{"compound": "Na4SnO4", "space_group": "P-1", "method": "G0W0 from r²SCAN", "G0W0-corrected r2SCAN minimum direct band gap [eV]": 4.91, "G₀W₀/r²SCAN gap difference E_g(direct) − E_g(fundamental) [eV]": 0.00}
{"compound": "Mg7Ge2Bi2", "space_group": "P-4m2", "system": "start: r²SCAN", "method": "G0W0 from r²SCAN", "G0W0-corrected r2SCAN minimum direct band gap [eV]": 1.10, "G₀W₀/r²SCAN gap difference E_g(direct) − E_g(fundamental) [eV]": 0.00}
{"compound": "ordered Cs0.5Li0.5ZnBr3", "space_group": "P1, no. 1", "method": "G0W0 from r²SCAN", "G0W0-corrected r2SCAN minimum direct band gap [eV]": 6.33, "G₀W₀/r²SCAN gap difference E_g(direct) − E_g(fundamental) [eV]": 0.00}
{"compound": "Ca2HBr2F", "space_group": "P-4m2, no. 115", "system": "start: r²SCAN", "method": "G0W0 from r²SCAN", "G0W0-corrected r2SCAN minimum direct band gap [eV]": 7.13, "G₀W₀/r²SCAN gap difference E_g(direct) − E_g(fundamental) [eV]": 0.00}
{"compound": "ZnAl3As3S", "space_group": "Pmn2_1, no. 31", "system": "start: r²SCAN", "method": "G0W0 from r²SCAN", "G0W0-corrected r2SCAN minimum direct band gap [eV]": 2.83, "G₀W₀/r²SCAN gap difference E_g(direct) − E_g(fundamental) [eV]": 0.00}
{"compound": "Tl5SrTiVS8", "space_group": "P2", "system": "start: r²SCAN", "method": "G0W0 from r²SCAN", "G0W0-corrected r2SCAN minimum direct band gap [eV]": 2.67, "G₀W₀/r²SCAN gap difference E_g(direct) − E_g(fundamental) [eV]": 0.09}
{"compound": "diaspore (AlO(OH))", "space_group": "Pnma, no. 62", "method": "G0W0 from r²SCAN", "G0W0-corrected r2SCAN minimum direct band gap [eV]": 9.21, "G₀W₀/r²SCAN gap difference E_g(direct) − E_g(fundamental) [eV]": 0.00}
{"compound": "ScZr2Ir2AgSnSb2", "space_group": "Imm2, no. 44", "system": "start: r²SCAN", "method": "G0W0 from r²SCAN", "G0W0-corrected r2SCAN minimum direct band gap [eV]": 1.35, "G₀W₀/r²SCAN gap difference E_g(direct) − E_g(fundamental) [eV]": 0.21}
{"compound": "B6Sb", "space_group": "R-3m, no. 166", "system": "start: r²SCAN", "method": "G0W0 from r²SCAN", "G0W0-corrected r2SCAN minimum direct band gap [eV]": 3.37, "G₀W₀/r²SCAN gap difference E_g(direct) − E_g(fundamental) [eV]": 0.26}
{"compound": "cubic CdIn2S4", "system": "start: r²SCAN", "method": "G0W0 from r²SCAN", "G0W0-corrected r2SCAN minimum direct band gap [eV]": 2.51, "G₀W₀/r²SCAN gap difference E_g(direct) − E_g(fundamental) [eV]": 0.14, "experiment": "smallest direct gap = 2.62 eV (300 K, absorption)"}
{"compound": "MgGa2O4", "space_group": "Imma", "method": "G0W0 from r²SCAN", "G0W0-corrected r2SCAN minimum direct band gap [eV]": 5.49, "G₀W₀/r²SCAN gap difference E_g(direct) − E_g(fundamental) [eV]": 0.03}
{"compound": "wurtzite MgTe", "system": "start: r²SCAN", "method": "G0W0 from r²SCAN", "G0W0-corrected r2SCAN minimum direct band gap [eV]": 4.07, "G₀W₀/r²SCAN gap difference E_g(direct) − E_g(fundamental) [eV]": 0.00, "experiment": "band gap = 3.49 eV (β, wurtzite, direct)"}
{"compound": "GaN", "space_group": "Fm-3c, no. 226", "system": "start: r²SCAN", "method": "G0W0 from r²SCAN", "G0W0-corrected r2SCAN minimum direct band gap [eV]": 3.84, "G₀W₀/r²SCAN gap difference E_g(direct) − E_g(fundamental) [eV]": 0.17, "experiment": "GaN (P63mc): band gap = 3.44 eV (direct)"}
{"compound": "ordered Dy2MgHf0.5Zr0.5O6", "space_group": "P-1, no. 2", "system": "start: r²SCAN", "method": "G0W0 from r²SCAN", "remark": "4f levels left out", "G0W0-corrected r2SCAN minimum direct band gap [eV]": 7.25, "G₀W₀/r²SCAN gap difference E_g(direct) − E_g(fundamental) [eV]": 0.25}